DFT results

Task: estimate the DFT-r2SCAN result for Li7SbO6 (R3).
Answer: electron DOS effective mass 0.67 m_0, conduction band effective density of states Nc at room temperature 1.4e+19 per cm³, spacing of the two lowest CBs 3.12 eV, effective hole mass 14 m_0, mh* (DOS) 26 m_0 and effective valence band density of states (300 K) 3.3e+21 per cm³

Task: estimate the r²SCAN+rVV10 result for CsH2SI (Pmma).
Answer: volume 33 Å³ per atom

Q: What does DFT-r2SCAN give for YCuAg (C2/m)?
A: The elastic stiffness C44 is 48.8 GPa, the elastic stiffness C55 is 32.7 GPa, the elastic stiffness C66 is 38.0 GPa, the elastic stiffness C15 is 2.5 GPa, the elastic stiffness C25 is 7.1 GPa and the elastic stiffness C35 is -2.5 GPa.

Task: estimate the DFT-HSE06 result for K3ZnB5O10 (P21/c).
Answer: computed smallest valence-to-conduction band separation at the same k-point 6.13 eV and computed E_gap with SO coupling 6.10 eV